Computed values

[r²SCAN+rVV10] otherwise adsorbate-free Si(001)-(2×1) capped by one monolayer of Ge, reaction BH2* → BH* + H* (decomposition of an adsorbed fragment; the group's H moves to a surface Ge atom that is three or more bonds from its site, and its B atom bonds to a surface Ge atom that is bonded to its site) at the two atoms of one dimer (Ge-BH2 and Ge-H), 2.36 nm² simulation cell (remark: the surface rearranged as it relaxed): zero-point correction to the activation barrier = -0.12 eV, zero-point correction to ΔE_rxn = -0.05 eV
[r²SCAN+rVV10] clean (0001) face of beta-Si3N4, etch step CF3I(g) → CF2 (on 1 N) + F (on 1 Si) + I (on 1 Si) (CF3I breaking its C-I bond), lateral cell size: 1.50 nm² (remark: the surface is metastable, as it has a lower form): ΔZPE‡ (relative to the adsorbed state) = -0.03 eV, vibrational zero-point correction to the saddle-point energy relative to the infinitely separated reactants = -0.01 eV, vibrational zero-point correction to ΔE_ads of the unreacted molecule = 0.02 eV, ZPE correction to the reaction energy (separated reactants → product) = 0.08 eV
[r²SCAN+rVV10] Si(100)-(2×1), with one F on each dimer atom, etch step (*Ge)2(*GeF)SiF + HF(g) → (*Ge)2SiF2 + *GeHF (HF breaking the Si-Ge dimer bond; Ge in place of three of the site's Si neighbours), 1.18 nm² cell: zero-point energy correction to the activation barrier, relative to the adsorbed state = -0.08 eV, change in zero-point energy from the separated reactants to the transition state = 0.00 eV, change in zero-point energy on adsorption, before reaction = 0.08 eV, zero-point energy correction to the reaction energy, from separated reactants to product = 0.03 eV
[r²SCAN+rVV10] amorphous SiO2 surface with a coverage of 4.1 OH/nm², etch step (*O)Si(OH)3 + HF(g) → *OH + SiF(OH)3(g) (HF breaking the last Si-O back bond; once the site has reacted with 2 H2O), Si site with initial Si-O bond lengths of 1.61, 1.61, 1.63 and 1.65 Å, cleavage of the 1.63 Å bond, 1.45 nm² surface cell (remark: one patch of a glass that a learned potential made; one site of one small amorphous model; the surface is metastable, as it has a lower form): ΔZPE‡ (relative to the adsorbed state) = -0.04 eV, vibrational zero-point correction to the saddle-point energy relative to the infinitely separated reactants = 0.04 eV, vibrational zero-point correction to ΔE_ads of the unreacted molecule = 0.08 eV, ZPE contribution to the overall reaction energy (reactants and products both separated) = 0.01 eV